Computed values

[DFT-PBE] hexagonal ordered InGa0.5Al0.5O3 (P-6m2, No. 187), neutral In vacancy defect, 30-atom cell, μ_i = μ_i(pure element): formation energy = 8.3 eV
[HSE06@PBE] ZrSeS2, Hf substituting for Zr (next to 4 S and 4 Se) in a sheet, 1 in 8 (remark: doubtful): ionization potential = 6.2 eV
[SevenNet-l3i5 (machine-learned potential)] tetragonal Ti4LaSr2NaO12 (P-42m, No. 111), neutral Na-on-Ti antisite, 40-atom cell, μ_i = μ_i(pure element): formation energy = 10.6 eV
[DFT-PBE] trigonal Ag2Li (P-3m1, No. 164), (0001) surface plane, 20.4 Å thick: work function = 4.0 eV